Q: What does RPBE//rev-vdW-DF2 give for the reaction Ir(CH2CHCHCH2)(Cp)* + O* → Ir(CH2CHCHCH)(Cp)* + OH* on Ir(100) (remark: this method puts whole depositions too far uphill)?
A: The reaction energy (each species adsorbed separately) is -3.22 eV.

Q: What does RPBE//rev-vdW-DF2 give for the reaction Rh(acac)(cod)* → Rh(cyclo[CH2CH2CHCHCH2CHCHCH])(acac)* + H* on Rh(211) precovered with 11.2 H per nm² (1.78 nm² cell, acac: acetylacetonate, cod: 1,5-cyclooctadiene) (remark: the reactant is unbound in this method, so this means little)?
A: The activation barrier from the adsorbed reactant is 0.68 eV.

Task: estimate the HSE06 result for interstitial H near the interface of nitrided SiO2 on Si(110) (5.1 Å into the amorphous SiO2 from interface 2, bonded to 1 O at charge +1, bonded to 1 Si at charge -1) (remark: one site in one model; its depth differs with its charge).
Answer: net spin moment (charge state +1) 0.00 μB, length of the H atom's shortest bond, to O (charge state +1) 0.984 Å and intrinsic atomic orbital (IAO) charge of the H atom (charge state +1) 0.44 e

Task: estimate the RPBE on r2SCAN geometries result for Pd migration by the vacancy mechanism in WC (P-6m2) (on W's site, paired with a vacancy of W) (remark: the same calculation in r2SCAN missed its lab check).
Answer: activation energy of diffusion at a fixed vacancy concentration 2.93 eV

Task: estimate the r2SCAN+rVV10 result for the reaction Si2H6(g) + H* → SiH3* + SiH4(g) (exchange with a surface group; the molecule's Si atom bonds to the surface group's H atom, and the rest of the molecule stays on the surface) at a surface P atom on H-covered GaP(001)-2×2 (one H on each dimer, 1.18 nm² cell) (remark: not checked against measurements).
Answer: adsorption energy before reaction (negative if bound) -0.46 eV, reaction energy (from the separated reactants to the separated products) 0.26 eV, reaction energy (from the separated reactants to the adsorbed products, before desorption) 0.06 eV and desorption energy of the gaseous product 0.20 eV

Task: estimate the ωB97M-V//ωB97X-D3(BJ) result for the gas-phase dissociation Se(OiPr)2⁺ → Se(OiPr) + OiPr⁺ (rearranged) (remark: not checked against measurements).
Answer: dissociation energy at 0 K 0.18 eV

Task: estimate the HSE06 ΔSCF on r2SCAN+rVV10 geometries result for a C atom (in C12H31GaN3; bonded to 3 H and C; C-C 1.53 Å; one of 5 alike) of reacted Ga(NEt2)3 (turned into C12H31GaN3 (with H from the slab, on O)) on OH-terminated α-cristobalite SiO2(101) bearing 4.9 single Si–OH groups per square nanometer (θ = 0.61 nm⁻²) (remark: its lab check passed, but had no case like this; other products may be lower).
Answer: core-level C 1s binding energy (from the vacuum level of the adsorbate-free surface, calibrated to one measured line) 290.38 eV

Task: estimate the RPBE result for titanium at the coincidence-lattice interface between Cu(111) and the Al-terminated (0001) face of wurtzite-structure AlN (interfacial solute density of one atom per 0.72 nm², 13:9 surface cells in coincidence at 13.9°, AlN side strained by -2.2% and -2.2%) (remark: not checked against measurements; an idealized interface, with no sites tried inside the AlN).
Answer: segregation energy from a substitutional site in bulk Cu (negative if bound) (most stable site) -0.27 eV

Q: What does RPBE-D3//r2SCAN+rVV10 give for C5H5N/bare InAs(110) (coverage 0.64 × 10¹⁴ cm⁻², molecular state) (remark: the same calculation in r2SCAN+rVV10 missed its lab check)?
A: The adsorption energy (negative if bound) is -0.96 eV.

Q: What does HSE06 give for a substitutional Y impurity at the Ge site (YGe) in rutile germania (P42/mnm, #136) (charge +1, spin 1, about C2v symmetry, nucleus: O with 2 Ge at 1.94 to 1.98 Å and 1 Y at 2.32 Å, with the most spin, mean of 2 alike)?
A: The principal ¹⁷O hyperfine value (smallest in size) is 35.0 MHz, the principal ¹⁷O hyperfine value (middle in size) is 36.5 MHz, the principal ¹⁷O hyperfine value (largest in size) is -152 MHz and the core-polarization part of the isotropic ¹⁷O hyperfine coupling is 53.2 MHz.

Task: estimate the HSE06 ΔSCF on r2SCAN+rVV10 geometries result for a surface Hf atom (bonded to 6 O and N, and to F of the adsorbate; 1.6 Å below the adsorbate-free surface's top heavy atom) beside intact adsorbed MoF6 on aminated m-HfO2(001) with 3.8 bridging NH2/nm² and 3.8 bridging OH/nm² (θ = 0.95 nm⁻²) (remark: its lab check passed, but had no case like this; the surface is metastable, as it has a lower form; its calibration, in a metal, may not carry over; at best metastable, as a reacted form is lower; less sure for a transition metal in a compound).
Answer: core-level Hf 4f7/2 binding energy (from the vacuum level of the adsorbate-free surface, calibrated to one measured line) 21.22 eV

Q: What does LC-ωPBE-D3(BJ)/SMD//B3LYP-D4 give for the aqueous oxidation of the Ge-Si bond of Ge(SiH3)(OH)2-SiH3 (a cluster model of SiGe) by H2O2 (no further explicit waters, etchant at 1 mol/L, multistep oxidation) (remark: this method missed its lab check)?
A: The Gibbs energy of the reactant complex relative to the separated reactants (25 °C) is 24.4 kJ/mol, the Gibbs energy of the first transition state relative to the separated reactants (Ge-O forms and H transfer, 25 °C) is 118.5 kJ/mol, the Gibbs energy of the first intermediate relative to the separated reactants (adduct, 25 °C) is 100.1 kJ/mol, the Gibbs energy of the second transition state relative to the separated reactants (Si-O forms and Ge-O breaks, 25 °C) is 119.7 kJ/mol, the Gibbs energy of the second intermediate relative to the separated reactants (with the bond whole, 25 °C) is 106.8 kJ/mol and the Gibbs energy of the third transition state relative to the separated reactants (Ge-Si breaks, 25 °C) is 121.8 kJ/mol.

Q: What does PBEsol at r2SCAN's lattice give for Al on Si's site next to N on O's site in HfSiO4 (I41/amd) (charge +3, C1 symmetry, local vibrational mode: the only one, mainly a stretch of O-N) (remark: its lab check passed, but had no case like this)?
A: The harmonic wavenumber is 1753 cm-1.

Q: What does LAK on r2SCAN geometries give for an O atom (bonded to 1 In, 1 Ga and 1 Zn; 3.62 Å from the defect) at an O vacancy holding one H (charge -1; as H on metal; the missing O was bonded to 1 In, 2 Ga and 1 Zn; nearest metals Zn at 1.6 Å, Ga at 2.0 Å, Ga at 2.1 Å, In at 2.5 Å and Ga at 2.9 Å) in In-Ga-Zn oxide (amorphous, 2:3:1 metal atomic ratio) (remark: such values missed their lab check; a learned potential made the glass; it may ionize in a larger cell; metals trap two of the electrons, and in HSE06 such forms are almost never as stable as charge +1)?
A: The quadrupole coupling C_Q of ¹⁷O is 3.69 MHz.

Task: estimate the r2SCAN+rVV10 result for S-covered Mo(211) at a coverage of 2.1 S atoms/nm², starting from the clean surface (0.97 nm² surface cell) (remark: r2SCAN+rVV10's magnetism here may be an artefact).
Answer: mean Bader charge (added S bonded to 4 Mo) -0.98 e and mean S-Mo bond length (added S bonded to 4 Mo) 2.526 Å

Task: estimate the HISS result for Al on Si's site next to a vacancy of C in 4H-SiC (P63mc) (on the hexagonal site of C and the quasi-cubic site of Si, net spin 1 μB at charge 0 and 0 μB at charge -1) (remark: the spin is unsure; such values missed their lab check).
Answer: emission width at 0 K (hole capture at charge -1) 0.44 eV

Q: What does HSE06 give for Cr at an interstitial site (Cr_{i}) in rock-salt lead(II) selenide (remark: a lower state may be missing; a charge may not be stable; a further charge may be stable; this method missed its lab check)?
A: The highest stable charge is 2 e.

Task: estimate the B3LYP-D4/C-PCM result for the second intermediate in the aqueous cleavage of the Si-C bond of SiF3-CH2F (a cluster model of a low-k film, as made or after a plasma) by acid hydrolysis with H3O⁺ (3 further explicit waters, etchant at 1 mol/L, associative path; at this point: adduct).
Answer: Si-C distance (bond to the leaving group) 1.890 Å, Si-O distance (new bond) 1.691 Å and angle between the new bond and the bond to the leaving group 123 degrees

Task: estimate the r2SCAN on HSE06 geometries result for a pair made of a substitutional Mg impurity at the B site and a N-on-B antisite defect (MgB–NB) in hexagonal boron nitride (at the measured lattice, charge 0, spin 1/2, about C1 symmetry, nucleus: N with 1 N at 1.39 Å and 2 B at 1.45 to 1.47 Å, 1.39 Å from the atom with the most spin).
Answer: quadrupole coupling eQVzz/h of ¹⁴N 4.99 MHz and net spin on the atom (in its Voronoi cell) 0.066 electrons

Q: What does ωB97X-D3(BJ) give for the protolytic elimination of HCl from SnClI + HI to form SnI2 in the gas phase?
A: The Sn-I distance (new bond in the first product) is 2.67 Å, the Sn-I Mayer bond order (new bond in the first product) is 1.12, the Hirshfeld charge on the Sn in the first product is 0.35 e, the H-Cl distance (new bond in the second product) is 1.28 Å and the H-Cl Mayer bond order (new bond in the second product) is 0.99.

Task: estimate the r2SCAN ΔSCF on r2SCAN+rVV10 geometries result for an O atom (bonded to C and Ti, and to Cu of the surface; one of 3 alike) of intact adsorbed Ti(OiPr)4 on clean (111) surface of copper (θ = 0.67 nm⁻²) (remark: not checked against measurements).
Answer: core-level O 1s binding-energy shift (relative to O bonded to C and Ti in gaseous Ti(OiPr)4, after adding the adsorbate-free surface's work function) 0.19 eV, initial-state part of the O 1s shift (relative to O bonded to C and Ti in gaseous Ti(OiPr)4, after adding the adsorbate-free surface's work function) 2.28 eV and final-state (screening) part of the O 1s shift (relative to O bonded to C and Ti in gaseous Ti(OiPr)4, after adding the adsorbate-free surface's work function) -2.09 eV

Q: What does HISS give for an O vacancy near the interface of GeO2 on Ge(001) (0.6 Å into the amorphous GeO2 from interface 1, total charge 0, reaction: among the atoms of Ge-Ge + HCl, a step that breaks Ge-Ge and O-H and forms Ge-Cl, Ge-O, Ge-H and Ge-O) (remark: one path at one site in one model; may include a change elsewhere in the stack; not checked against measurements)?
A: The energy of the initial state relative to the neutral site alone and HCl in the gas is 1.05 eV and the energy of the final state relative to the neutral site alone and HCl in the gas is -0.85 eV.

Task: estimate the HISS result for a C vacancy near the interface of SiO2 on the (11-20) face of 4H-SiC (5.3 Å into the 4H-SiC from interface 1, at a site bonded to 4 Si, Fermi level at the VBM of 4H-SiC, against graphite) (remark: one site in one model; not checked against measurements).
Answer: formation energy (charge +2) 1.40 eV, formation energy (charge +1) 3.28 eV, formation energy (charge 0) 5.24 eV, formation energy (charge -1) 8.48 eV and formation energy (charge -2) 11.59 eV

Q: What does r2SCAN+rVV10 give for a C atom (in C6H14AlO2; bonded to 3 H and C; one of 4 alike) of the adsorbed product of the step O-H* + Al(OiPr)3 → O-Al(OiPr)2* + iPrOH on hydroxylated α-Al2O3(0001) termination with 15.3 μ-OH/nm² (θ = 0.73 nm⁻²) (remark: the product may have lower forms)?
A: The shortest bond length C-H is 1.09 Å, the longest bond length C-H is 1.10 Å, the bond length C-C is 1.53 Å and the height above the adsorbate-free surface's top heavy atom is 3.2 Å.